DFT results

compound  theory  remark  Q ∥ [1-210] (incl. any defect formation) [eV]  Q ∥ [10-1-1] (incl. any defect formation) [eV]  change in diffusion activation energy from bulk to boundary (direction of lowest activation energy) [eV]  lowest grain-boundary diffusion activation energy relative to bulk, including the segregation energy [eV]
C diffusion along the (10-12)[1-210] symmetric tilt grain boundary in hcp Ru  DFT (PBEsol)  the same calculation in r2SCAN missed its lab check  0.91  2.25  -0.67  -1.50